SrNi2Cu3 (#63) / r²SCAN / heat of formation -0.02 eV atom⁻¹
CoScF5 (#15) / r2SCAN+U / heat of formation -3.37 eV atom⁻¹
PdPt2Au (#166) / r²SCAN / heat of formation 0.00 eV atom⁻¹
Mg4In2Ga3 (C2/m) / r²SCAN / heat of formation -0.07 eV atom⁻¹
CmP3O9 (#20) / r²SCAN / heat of formation -2.67 eV atom⁻¹
V2Co2Ir (#127) / r²SCAN / heat of formation -0.18 eV atom⁻¹
LaZn2GeN (#63) / r²SCAN / heat of formation -0.64 eV atom⁻¹
ZnScInTe3 (#63) / r2SCAN+rVV10 / heat of formation -0.81 eV atom⁻¹
Rh3PtB2 (Pm) / r²SCAN / heat of formation -0.33 eV atom⁻¹
Sc2CuGa8 (#123) / r²SCAN / heat of formation -0.38 eV atom⁻¹
K2TlCuCl5 (P4/mmm) / r2SCAN+rVV10 / heat of formation -1.55 eV atom⁻¹
TaCo2Rh (#123) / r²SCAN / heat of formation -0.26 eV atom⁻¹
La3Au8Ga3 (#12) / r²SCAN / heat of formation -0.73 eV atom⁻¹
Y2Ag2Si3 (#63) / r²SCAN / heat of formation -0.57 eV atom⁻¹
Cs3RbCd2Pb2 (#6) / r²SCAN / heat of formation -0.28 eV atom⁻¹
Mg2CrB6 (#55) / r²SCAN / heat of formation -0.26 eV atom⁻¹
MgAu8In2 (#12) / r²SCAN / heat of formation -0.23 eV atom⁻¹
Mg6Ir7Al16 (#225) / r²SCAN / heat of formation -0.70 eV atom⁻¹
Mg3Pd2In (#123) / r²SCAN / heat of formation -0.55 eV atom⁻¹
BaCaZn2 (#123) / r²SCAN / heat of formation -0.18 eV atom⁻¹
Fe2(HPO3)F2 (#62) / r2SCAN+U / heat of formation -2.04 eV atom⁻¹
Sr4AlIrO8 (#14) / r²SCAN / heat of formation -2.64 eV atom⁻¹
KGaZrCl6 (#102) / r2SCAN+rVV10 / heat of formation -1.89 eV atom⁻¹
KZnPS4 (#11) / r2SCAN+rVV10 / heat of formation -0.78 eV atom⁻¹
Mg2Pd3P (#166) / r²SCAN / heat of formation -0.64 eV atom⁻¹
YTi3Bi4 (#69) / r²SCAN / heat of formation -0.48 eV atom⁻¹
Cu2CdB2O6 (#14) / r2SCAN+U / heat of formation -1.77 eV atom⁻¹
Rb4Ba2SnSb4 (#9) / r2SCAN+rVV10 / heat of formation -0.80 eV atom⁻¹
NaIn2UI6 (#146) / r2SCAN+U / heat of formation -1.01 eV atom⁻¹
Zr3Cu4Ga2 (#12) / r²SCAN / heat of formation -0.36 eV atom⁻¹
Y4ZnInAl2 (#166) / r²SCAN / heat of formation -0.47 eV atom⁻¹
K2SrNpBr8 (#10) / r2SCAN+rVV10 / heat of formation -1.90 eV atom⁻¹